Task: estimate the MACE-MPA-0 (machine-learned potential) result for monoclinic InLaNa2Te4 (P2/m) (remark: without LO-TO splitting).
Answer: ω<sub>max</sub>(Γ) 137 1/cm

Task: estimate the PET-OMat-S (machine-learned potential) result for Co<sub>4</sub>Cu<sub>3</sub>Ti (I4/mmm, No. 139) (on the lattice of TiCo4Al3) (remark: without LO-TO splitting).
Answer: ω<sub>max</sub>(Γ) 245 1/cm

Q: What does DFT-PBEsol give for RbK2LaCl6 (R3) (remark: without LO-TO splitting)?
A: The ω<sub>max</sub>(Γ) is 243 1/cm.

Q: What does DFT (r2SCAN) give for AcH<sub>6</sub>Rh (R-3m, No. 166) (-3% biaxial strain in the (0001) plane, other dimensions held) (remark: without LO-TO splitting)?
A: The ω<sub>max</sub>(Γ) is 2028 1/cm.

Q: What does MACE-MPA-0 (machine-learned potential) give for Ni<sub>2</sub>SbSn (P-6m2, No. 187) (remark: without LO-TO splitting)?
A: The ω<sub>max</sub>(Γ) is 241 1/cm.

Task: estimate the PBE0 result for Sr3VPO8 (R3m) (remark: without LO-TO splitting).
Answer: ω<sub>max</sub>(Γ) 1055 1/cm

Q: What does DFT (r2SCAN) give for F<sub>2</sub>Hg (Pnma, No. 62) (+2% uniaxial strain along [100]) (remark: without LO-TO splitting)?
A: The ω<sub>max</sub>(Γ) is 386 1/cm.

Task: estimate the AM05 result for Ag<sub>2</sub>KSb (Fm-3m, No. 225) (remark: without LO-TO splitting).
Answer: ω<sub>max</sub>(Γ) 182 1/cm

Task: estimate the MACE-MPA-0 (machine-learned potential) result for GaAl3N2P2 (Pm) (remark: without LO-TO splitting).
Answer: ω<sub>max</sub>(Γ) 568 1/cm

Task: estimate the DFT-PBEsol result for Se<sub>2</sub>Ti (Pbca, No. 61) (remark: without LO-TO splitting).
Answer: ω<sub>max</sub>(Γ) 284 1/cm

Q: What does DFT (LDA) give for α-SSn (+1.5% biaxial strain in the (001) plane) (remark: without LO-TO splitting)?
A: The ω<sub>max</sub>(Γ) is 275 1/cm.

Task: estimate the PET-OMat-S (machine-learned potential) result for Al<sub>3</sub>VZr<sub>2</sub> (R-3m, No. 166) (+2.4% uniaxial strain along [0001], other dimensions held) (remark: without LO-TO splitting).
Answer: ω<sub>max</sub>(Γ) 435 1/cm

Task: estimate the BEEF-vdW result for Ac<sub>2</sub>Lu<sub>2</sub>STe<sub>5</sub> (Cm, No. 8) (remark: without LO-TO splitting).
Answer: ω<sub>max</sub>(Γ) 203 1/cm

Task: estimate the PET-MAD-S 1.6 (machine-learned potential) result for GeLa<sub>2</sub>Pd (Amm2, No. 38) (remark: without LO-TO splitting).
Answer: ω<sub>max</sub>(Γ) 145 1/cm

Q: What does DFT-PBEsol give for AsB<sub>4</sub>PSb<sub>2</sub> (R3m, No. 160) (remark: without LO-TO splitting)?
A: The ω<sub>max</sub>(Γ) is 749 1/cm.

Q: What does PET-MAD-S 1.6+D3(BJ) (machine-learned potential) give for O1-NiO2 (P-3m1) (remark: without LO-TO splitting)?
A: The ω<sub>max</sub>(Γ) is 652 1/cm.